First-principles data

When the etch step (*Ge)3GeCl + Cl2(g) → (*Ge)2GeCl2 + *GeCl (Cl2 breaking the Ge-Ge back bond) on H-Ge(111) surface with each top Ge atom singly terminated (periodic slab with a lateral area of 1.25 nm²) is calculated with RPBE//r²SCAN+rVV10 (remark: not checked against measurements; a ligand bridges two atoms, which the equation doesn't show; other bonds change too), the E_rxn (product minus isolated reactants) is 0.08 eV.